According to r2SCAN+rVV10, RuCpEt(CO)2 adsorbed on Ru(0001), with a full layer of H in fcc hollows (undissociated, 0.99 molecules/nm²) has a deformation energy of the substrate of 0.01 eV, a deformation energy of the adsorbate of 0.01 eV, an interaction energy of the strained adsorbate and surface in the distortion/interaction analysis of -0.71 eV and a dispersion component of the adsorption energy from the nonlocal correlation functional of -0.59 eV.
At the transition-state theory on r2SCAN+rVV10 level, the reaction SiHCl3(g) → SiHCl2* + Cl* (dissociative adsorption; the two halves go to the two atoms of one dimer) at whichever two nearby dimer atoms give the lowest path (bare Si and bare Si) on 2×1-reconstructed clean Si(001) surface at −3.0% biaxial in-plane strain (2.22 nm² slab cell) (remark: this method missed its lab check on barriers) shows a common logarithm of the barrier-crossing frequency per free site, in s⁻¹, from the gas at 1 Torr and 400 °C of 2.1, a common logarithm of the barrier-crossing frequency per free site, in s⁻¹, from the gas at 1 Torr and 600 °C of 2.0, a common logarithm of the barrier-crossing frequency per free site, in s⁻¹, from the gas at 1 Torr and 800 °C of 1.9, a common logarithm of the barrier-crossing frequency per free site, in s⁻¹, from the gas at 1 Torr and 1000 °C of 1.9, a log k (base 10, s⁻¹) referenced to the adsorbed state, T = 400 °C of 10.4 and a log k (base 10, s⁻¹) referenced to the adsorbed state, T = 600 °C of 10.7.
According to RPBE on r2SCAN+rVV10 geometries, a shorted FeCAP made of (111)-oriented Pca21 Hf0.5Zr0.5O2 and Ru(0001) electrodes (6 cation planes thick, ordered alloy, hcp Ru strained to fit the film, abrupt single-domain model, polarization counted from cubic fluorite, with 1/4 O added for each outermost cation at its top interface, at the top electrode) (remark: the same calculation in r2SCAN+rVV10 missed its lab check; includes any change in the interface's bonding) has an electron barrier with polarization pointing away from the electrode minus that with it pointing toward the electrode of -0.07 eV.
At the rev-vdW-DF2 on r2SCAN+rVV10 geometries level, lone scandium atom on a free-standing one-layer 1T-PtSe2 membrane with one missing Se atom in the top face (remark: the same calculation in r2SCAN+rVV10 missed its lab check) shows a transition-state energy relative to the isolated atom, for passage through the sheet of -4.88 eV and a transition-state energy for passing through the sheet, relative to an adatom on the pristine sheet of -0.65 eV.
According to RPBE//rev-vdW-DF2, the reaction RuF5* + AlCl3* → AlCl3F* + RuF4* on the Al-terminated RuAl(100) surface (remark: this method puts whole depositions too far uphill) has a ΔE_rxn (species adsorbed separately) of -1.99 eV.
At the LDA level, Pca2₁ Hf0.5Zr0.5O2 with 9.38% Ge on the cation sites (unstressed, one Zr15Hf14Ge3O64 SQS, uniform polarization inversion, polar → tetragonal → reversed polar) (remark: the same calculation in r2SCAN+rVV10 missed its lab check; real films switch at far lower fields) shows an intrinsic coercive field for forward switching, from the steepest slope of the energy path of 12.2 MV/cm and a theoretical intrinsic coercivity from the steepest slope of the polarization-reversal path, backward of 10.9 MV/cm.
At the scalar-relativistic CCSD(T) level, an isolated pair of neutral Li and Al atoms (lowest electronic state found, classical scattering by the repulsive part of the potential, by centre-of-mass energy) (remark: not checked against measurements) shows a momentum transfer cross-section σ_mt at a collision energy of 100 eV of 1.34 Å², a momentum transfer cross-section σ_mt at a collision energy of 300 eV of 0.628 Å², a momentum transfer cross-section σ_mt at a collision energy of 1000 eV of 0.202 Å² and a momentum transfer cross-section σ_mt at a collision energy of 3000 eV of 0.0608 Å².
According to LAK on r2SCAN geometries, a Ga atom (bonded to 4 O; 3.95 Å from the defect) at interstitial H (charge -1; as a hydroxyl; nearest metals Zn at 2.5 Å, In at 2.7 Å, Ga at 2.9 Å, In at 3.0 Å and In at 3.0 Å) in amorphous InGaZnO4 cooled from the melt at 270 K/ps (remark: such values missed their lab check; a learned potential made the glass; it may ionize in a larger cell; metals trap two of the electrons, and in HSE06 such forms are almost never as stable as charge +1) has a nuclear quadrupole coupling constant C_Q of ⁷¹Ga of 16.3 MHz.